Task: estimate the RPBE result for Cu2Sc (I4/mmm) (P = 10 GPa).
Answer: cell volume per atom 14 Å³/atom

Task: estimate the GLLB-SC result for Al7Te10 (R32) (biaxial ε_∥ = +0.5%, (10-10) plane).
Answer: calculated E_g^dir 2.812 eV